Within r2SCAN+rVV10, the coincidence interface of Cu(111) with N-terminated TiN(111) (4:3 surface unit cells, twist angle 30°, in-plane strain in TiN of -2.4% and -2.4%) (remark: not checked against measurements; an idealized interface) is found to have a work of separation for cleavage within the Cu, with its interfacial layer left attached of 4.06 J/m^2.